DFT results

According to RPBE-D3//r²SCAN+rVV10, SiMe4 adsorbed on Si(110), with one H on each top Si atom (not dissociated, surface concentration 0.80E14 cm-2) (remark: not checked against measurements) has an adsorption energy, defined as E(adsorbate/surface) − E(surface) − E(free adsorbate) of -0.30 eV.
At the RPA+rSE@PBEsol//r²SCAN+rVV10 level, H2O adsorbed on an α-cristobalite SiO2(101) slab carrying 4.9 OCH3 per nm² (not dissociated, surface concentration 0.61E14 cm-2) (remark: not checked against measurements; at best metastable, as a reacted form is lower in r2SCAN+rVV10) shows an adsorption energy, defined as E(adsorbate/surface) − E(surface) − E(free adsorbate) of -0.47 eV.
According to ωB97M-V//r²SCAN+rVV10, CF3COOH adsorbate on a hydroxylated monoclinic HfO2(-111) surface with terminal and bridging OH coverages of 2.3 and 2.3 per nm², respectively (not dissociated, surface concentration 0.76E14 cm-2) (remark: not checked against measurements; at best metastable, as a reacted form is lower in r2SCAN+rVV10; a bond of the surface opens) has an adsorption energy, defined as E(adsorbate/surface) − E(surface) − E(free adsorbate) of -1.98 eV.
According to rev-vdW-DF2//r²SCAN+rVV10, atomic Cl adsorbed on fluorinated α-Al2O3(0001), with 5.1 terminal F and 5.1 bridging F per nm² (adsorbate loading of 0.73 per nm²) (remark: not checked against measurements) has an adsorption energy, defined as E(adsorbate/surface) − E(surface) − E(free adsorbate) of -0.58 eV and an adsorption energy using one-half the total energy of free Cl2 as the zero of 0.84 eV.